Calculated properties

r²SCAN predicts that LaOsSi3 (I4mm) has a plasma frequency of 4.14 eV, an RMS Fermi velocity of 5.60 ×10⁵ m/s, a ρ0λ product of 17.6 ×10⁻¹⁶ Ω m², a lowest plasma frequency ωp of 3.66 eV, a maximum Drude plasma frequency of 4.98 eV and a resistivity × MFP along the best axis of 12.3 ×10⁻¹⁶ Ω m². r²SCAN gives Hf6GeBi2 (P-62m) a plasma frequency of 1.89 eV, an RMS Fermi velocity of 2.95 ×10⁵ m/s, a ρ0λ product of 44.2 ×10⁻¹⁶ Ω m², a lowest plasma frequency ωp of 1.87 eV, a maximum Drude plasma frequency of 1.91 eV and a resistivity × MFP along the best axis of 43.6 ×10⁻¹⁶ Ω m². r2SCAN+rVV10 predicts that AsBa2BiSn (P2_1/m) has a plasma frequency of 0.66 eV, an RMS Fermi velocity of 2.67 ×10⁵ m/s, a ρ0λ product of 366 ×10⁻¹⁶ Ω m², a lowest plasma frequency ωp of 0.40 eV, a maximum Drude plasma frequency of 0.89 eV and a resistivity × MFP along the best axis of 237 ×10⁻¹⁶ Ω m². r²SCAN predicts that FeRh2 (I41/amd) has a plasma frequency of 3.95 eV, an RMS Fermi velocity of 3.07 ×10⁵ m/s, a ρ0λ product of 10.7 ×10⁻¹⁶ Ω m², a lowest plasma frequency ωp of 2.64 eV, a maximum Drude plasma frequency of 4.46 eV and a resistivity × MFP along the best axis of 8.51 ×10⁻¹⁶ Ω m². r²SCAN predicts that Sc12CuIn3 (P4/mmm) has a plasma frequency of 1.92 eV, an RMS Fermi velocity of 2.10 ×10⁵ m/s, a ρ0λ product of 31.4 ×10⁻¹⁶ Ω m², a lowest plasma frequency ωp of 1.86 eV, a maximum Drude plasma frequency of 1.95 eV and a resistivity × MFP along the best axis of 30.3 ×10⁻¹⁶ Ω m². r²SCAN predicts that Hf3Mn2Pt (P4/mmm) has a plasma frequency of 3.50 eV, an RMS Fermi velocity of 4.66 ×10⁵ m/s, a ρ0λ product of 22.9 ×10⁻¹⁶ Ω m², a lowest plasma frequency ωp of 3.29 eV, a maximum Drude plasma frequency of 3.59 eV and a resistivity × MFP along the best axis of 22.4 ×10⁻¹⁶ Ω m². r²SCAN predicts that MoPd5Cu4 (P4/mmm) has a plasma frequency of 5.39 eV, an RMS Fermi velocity of 5.37 ×10⁵ m/s, a ρ0λ product of 10.2 ×10⁻¹⁶ Ω m², a lowest plasma frequency ωp of 4.40 eV, a maximum Drude plasma frequency of 5.82 eV and a resistivity × MFP along the best axis of 8.61 ×10⁻¹⁶ Ω m². r²SCAN predicts that Rh2NiGa (P4/mmm) has a plasma frequency of 4.34 eV, an RMS Fermi velocity of 4.40 ×10⁵ m/s, a ρ0λ product of 12.8 ×10⁻¹⁶ Ω m², a lowest plasma frequency ωp of 4.10 eV, a maximum Drude plasma frequency of 4.78 eV and a resistivity × MFP along the best axis of 10.3 ×10⁻¹⁶ Ω m². r²SCAN predicts that CaPdSr2 (Cmcm) has a plasma frequency of 2.19 eV, an RMS Fermi velocity of 3.77 ×10⁵ m/s, a ρ0λ product of 41.9 ×10⁻¹⁶ Ω m², a lowest plasma frequency ωp of 1.69 eV, a maximum Drude plasma frequency of 2.54 eV and a resistivity × MFP along the best axis of 33.6 ×10⁻¹⁶ Ω m². r²SCAN gives Co3Mn4Ni (P4/mmm) a plasma frequency of 4.01 eV, an RMS Fermi velocity of 3.40 ×10⁵ m/s, a ρ0λ product of 12.5 ×10⁻¹⁶ Ω m², a lowest plasma frequency ωp of 3.95 eV, a maximum Drude plasma frequency of 4.05 eV and a resistivity × MFP along the best axis of 11.6 ×10⁻¹⁶ Ω m². r²SCAN gives Co2Ir5Ni2 (C2/m) a plasma frequency of 4.02 eV, an RMS Fermi velocity of 2.79 ×10⁵ m/s, a ρ0λ product of 9.99 ×10⁻¹⁶ Ω m², a lowest plasma frequency ωp of 3.23 eV, a maximum Drude plasma frequency of 4.50 eV and a resistivity × MFP along the best axis of 8.49 ×10⁻¹⁶ Ω m². r²SCAN predicts that Mg2NiSc (Cmcm) has a plasma frequency of 4.27 eV, an RMS Fermi velocity of 4.44 ×10⁵ m/s, a ρ0λ product of 12.7 ×10⁻¹⁶ Ω m², a lowest plasma frequency ωp of 3.93 eV, a maximum Drude plasma frequency of 4.79 eV and a resistivity × MFP along the best axis of 10.4 ×10⁻¹⁶ Ω m². r²SCAN predicts that HfRu3Ta2 (Cmmm) has a plasma frequency of 4.93 eV, an RMS Fermi velocity of 4.35 ×10⁵ m/s, a ρ0λ product of 9.84 ×10⁻¹⁶ Ω m², a lowest plasma frequency ωp of 4.17 eV, a maximum Drude plasma frequency of 5.27 eV and a resistivity × MFP along the best axis of 8.48 ×10⁻¹⁶ Ω m². r²SCAN gives BaZn12 (I4/mmm) a plasma frequency of 5.24 eV, an RMS Fermi velocity of 8.23 ×10⁵ m/s, a ρ0λ product of 16.2 ×10⁻¹⁶ Ω m², a lowest plasma frequency ωp of 4.40 eV, a maximum Drude plasma frequency of 6.60 eV and a resistivity × MFP along the best axis of 11.2 ×10⁻¹⁶ Ω m². r²SCAN gives As2Ga2Mg (P2/m) a plasma frequency of 0.85 eV, an RMS Fermi velocity of 3.12 ×10⁵ m/s, a ρ0λ product of 288 ×10⁻¹⁶ Ω m², a lowest plasma frequency ωp of 0.75 eV, a maximum Drude plasma frequency of 0.98 eV and a resistivity × MFP along the best axis of 220 ×10⁻¹⁶ Ω m². r²SCAN predicts that CaAu5Ge2 (Immm) has a plasma frequency of 4.81 eV, an RMS Fermi velocity of 7.84 ×10⁵ m/s, a ρ0λ product of 17.3 ×10⁻¹⁶ Ω m², a lowest plasma frequency ωp of 4.74 eV, a maximum Drude plasma frequency of 4.87 eV and a resistivity × MFP along the best axis of 16.2 ×10⁻¹⁶ Ω m². r²SCAN predicts that Ga3GeZr4 (Pmm2) has a plasma frequency of 3.91 eV, an RMS Fermi velocity of 4.84 ×10⁵ m/s, a ρ0λ product of 16.0 ×10⁻¹⁶ Ω m², a lowest plasma frequency ωp of 2.84 eV, a maximum Drude plasma frequency of 5.20 eV and a resistivity × MFP along the best axis of 8.80 ×10⁻¹⁶ Ω m². r²SCAN predicts that Cu2Au4Zn5 (P2/m) has a plasma frequency of 6.70 eV, an RMS Fermi velocity of 9.81 ×10⁵ m/s, a ρ0λ product of 11.4 ×10⁻¹⁶ Ω m², a lowest plasma frequency ωp of 6.02 eV, a maximum Drude plasma frequency of 7.23 eV and a resistivity × MFP along the best axis of 9.11 ×10⁻¹⁶ Ω m². r²SCAN gives AuNa2Sn3 (P6_3/mmc) a plasma frequency of 1.92 eV, an RMS Fermi velocity of 5.10 ×10⁵ m/s, a ρ0λ product of 73.2 ×10⁻¹⁶ Ω m², a lowest plasma frequency ωp of 1.77 eV, a maximum Drude plasma frequency of 1.99 eV and a resistivity × MFP along the best axis of 71.2 ×10⁻¹⁶ Ω m². r²SCAN gives Ce2Rh6H (Fm-3m) a plasma frequency of 5.34 eV, an RMS Fermi velocity of 4.61 ×10⁵ m/s and a ρ0λ product of 8.29 ×10⁻¹⁶ Ω m². r²SCAN gives Ga4GePt3Sr2 (P-4m2) a plasma frequency of 4.64 eV, an RMS Fermi velocity of 5.95 ×10⁵ m/s, a ρ0λ product of 14.3 ×10⁻¹⁶ Ω m², a lowest plasma frequency ωp of 2.18 eV, a maximum Drude plasma frequency of 5.47 eV and a resistivity × MFP along the best axis of 10.3 ×10⁻¹⁶ Ω m². r2SCAN+rVV10 predicts that BiCsPd2 (Pmmn) has a plasma frequency of 3.95 eV, an RMS Fermi velocity of 5.59 ×10⁵ m/s, a ρ0λ product of 20.7 ×10⁻¹⁶ Ω m², a lowest plasma frequency ωp of 0.70 eV, a maximum Drude plasma frequency of 5.19 eV and a resistivity × MFP along the best axis of 11.7 ×10⁻¹⁶ Ω m². r2SCAN+rVV10 gives Bi2Ho6Rh (P-62m) a plasma frequency of 1.90 eV, an RMS Fermi velocity of 2.86 ×10⁵ m/s, a ρ0λ product of 43.5 ×10⁻¹⁶ Ω m², a lowest plasma frequency ωp of 1.43 eV, a maximum Drude plasma frequency of 2.60 eV and a resistivity × MFP along the best axis of 26.3 ×10⁻¹⁶ Ω m². r2SCAN+rVV10 gives GaBi (P21/m) a plasma frequency of 8.48 eV, an RMS Fermi velocity of 13.2 ×10⁵ m/s, a ρ0λ product of 9.59 ×10⁻¹⁶ Ω m², a lowest plasma frequency ωp of 4.87 eV, a maximum Drude plasma frequency of 9.83 eV and a resistivity × MFP along the best axis of 6.99 ×10⁻¹⁶ Ω m². r²SCAN gives SrAg2ZnSn (Imm2) a plasma frequency of 4.88 eV, an RMS Fermi velocity of 8.37 ×10⁵ m/s, a ρ0λ product of 18.1 ×10⁻¹⁶ Ω m², a lowest plasma frequency ωp of 4.37 eV, a maximum Drude plasma frequency of 5.25 eV and a resistivity × MFP along the best axis of 15.8 ×10⁻¹⁶ Ω m². r²SCAN predicts that Cr2Ga4Hf (I4/mmm) has a plasma frequency of 1.81 eV, an RMS Fermi velocity of 2.98 ×10⁵ m/s, a ρ0λ product of 49.8 ×10⁻¹⁶ Ω m², a lowest plasma frequency ωp of 1.73 eV, a maximum Drude plasma frequency of 1.85 eV and a resistivity × MFP along the best axis of 47.9 ×10⁻¹⁶ Ω m². r²SCAN gives CaPdZnGa (R3m) a plasma frequency of 5.56 eV, an RMS Fermi velocity of 6.83 ×10⁵ m/s, a ρ0λ product of 12.6 ×10⁻¹⁶ Ω m², a lowest plasma frequency ωp of 2.99 eV, a maximum Drude plasma frequency of 6.47 eV and a resistivity × MFP along the best axis of 9.96 ×10⁻¹⁶ Ω m². r2SCAN+rVV10 predicts that Te3Y5 (P6_3/mcm) has a plasma frequency of 2.80 eV, an RMS Fermi velocity of 4.11 ×10⁵ m/s, a ρ0λ product of 27.8 ×10⁻¹⁶ Ω m², a lowest plasma frequency ωp of 2.25 eV, a maximum Drude plasma frequency of 3.67 eV and a resistivity × MFP along the best axis of 17.4 ×10⁻¹⁶ Ω m². r2SCAN+rVV10 predicts that Bi2PtTe (Pnma) has a plasma frequency of 3.02 eV, an RMS Fermi velocity of 5.98 ×10⁵ m/s, a ρ0λ product of 34.8 ×10⁻¹⁶ Ω m², a lowest plasma frequency ωp of 2.72 eV, a maximum Drude plasma frequency of 3.41 eV and a resistivity × MFP along the best axis of 28.3 ×10⁻¹⁶ Ω m². r²SCAN gives Pd2PtSc8 (C2/m) a plasma frequency of 1.72 eV, an RMS Fermi velocity of 1.86 ×10⁵ m/s, a ρ0λ product of 33.5 ×10⁻¹⁶ Ω m², a lowest plasma frequency ωp of 1.16 eV, a maximum Drude plasma frequency of 2.24 eV and a resistivity × MFP along the best axis of 20.3 ×10⁻¹⁶ Ω m². r²SCAN gives Pd4SnY3 (Pm) a plasma frequency of 3.39 eV, an RMS Fermi velocity of 4.22 ×10⁵ m/s, a ρ0λ product of 19.5 ×10⁻¹⁶ Ω m², a lowest plasma frequency ωp of 2.73 eV, a maximum Drude plasma frequency of 3.78 eV and a resistivity × MFP along the best axis of 16.0 ×10⁻¹⁶ Ω m². r2SCAN+rVV10 gives Br6La4Si (Pbam) a plasma frequency of 1.60 eV, an RMS Fermi velocity of 3.18 ×10⁵ m/s, a ρ0λ product of 63.6 ×10⁻¹⁶ Ω m², a lowest plasma frequency ωp of 0.27 eV, a maximum Drude plasma frequency of 2.74 eV and a resistivity × MFP along the best axis of 21.8 ×10⁻¹⁶ Ω m².